Simulation summary

tetragonal Cu2 Hf2 Nb3 in I4/mmm, no. 139 by r2SCAN -> bulk modulus B 152 GPa
orthorhombic C1 Nb3 in Pmmn, no. 59 by r2SCAN -> magnetic moment per atom 0.00 Bohr magnetons per atom
orthorhombic Cs1 Ge2 Si2 Te4 Ti4 in C222, no. 21 by r2SCAN -> volume per atom 25.4 Å3/atom
SrBiTi2O6 in Fm-3m by r2SCAN -> minimum ħω_p over polarizations 3.76 eV, principal plasma energy ratio ħω_p,mid/ħω_p,max 1, flat-surface absorptance averaged over the solar spectrum 63 %, luminous transmittance in daylight (10 nm film) 90 %, plasmonic quality factor −ε1/ε2 at 633 nm 0.00, optical reflectance for 633 nm light 9 %
monoclinic Na1 Ni4 O5 in C2/m, no. 12 by r2SCAN -> bulk modulus B 180 GPa
hexagonal Ba1 Na2 Nb4 O8 in P6_3/mmc, no. 194 by an independent-particle absorption spectrum (r2SCAN+rVV10, shifted to HSE06's gap) -> calculated absorption onset relative to the band gap 0.52 eV, optical birefringence at 589 nm 1.293, refractive index at 589 nm 3.54
orthorhombic Al1 Cu6 Si1(001) in Pmm2, no. 25 by r2SCAN -> surface energy per unit area 1.19 J/m²
hexagonal Ca3 Mg6 Si3 Sn2 in P6_3/m, no. 176 by r2SCAN -> volume per atom 23.4 Å3/atom